Calculated properties

## TaSeTe (P-6m2)
r2SCAN results
remark: doubtful
density of states N(E) averaged over approximately EF ± 0.4 eV: 0.720 states/eV per atom